Calculations on As2 Ba1 Cu1 in R-3m (in the BaRhAs2 lattice) with optB88-vdW yield a density of states within about 0.2 eV of the Fermi level of 0.600 states/eV per atom and a mean Fermi velocity of 4.897 10⁵ m/s.
With rVV10, we obtain for S10 Sn3 Ti2 in P-3m1 (in the Hf2Sn3S10 lattice) a lowest optical phonon at the zone centre (negative if imaginary) of -109.3 cm⁻¹.
With HISS, we obtain for Al3 Ga2 Ta1 in P-4m2 a volume of 16.7 Å³/atom.
With r2SCAN, we obtain for La2 Mg1 O6 Sn1 in R-3 (uniaxially strained by +2.4% along [0001], zero transverse strain) a calculated band gap of 4.82 eV.
With PBEsol0+SOC, we obtain for Pb1 S1 Se3 Sn2 Zn1 in Cm a calculated band gap of 1.54 eV.
With PBEsol, we obtain for B1 Si2 Zr6 in P-62m (in the Ti6BSi2 lattice) a phonon-limited resistivity at 300 K of 59.7 μΩ cm.
Calculations on In3Al2As2P3 in Imm2 with r2SCAN yield a formation energy of -0.49 eV/atom.
With r2SCAN, we obtain for ordered Ru2NiAl0.5Ga2.5 in I4mm a longitudinal speed of sound in a polycrystal of 5.916 km/s, a transverse speed of sound in a polycrystal of 3.199 km/s and an elastic Debye temperature of 452.2 K.
Calculations on Pt8 Ti1 in I4/mmm with PBEsol (remark: without LO-TO splitting) yield a highest zone-center phonon frequency of 228 cm-1.
Calculations on Al1 Au1 Se2 in I-42d with r2SCAN yield a mean electron effective mass of 0.09 m_e.
With r2SCAN, we obtain for InSbF6 in C2/m (remark: doubtful) a hole mass (harmonic mean over directions) of 1.254 m_e.
With PET-OMat-S+D3(BJ) (machine-learned potential), we obtain for GaPSSe3 in P1 (on the lattice of GaAsSSe3) (remark: without LO-TO splitting) a highest zone-center phonon frequency of 484 cm-1.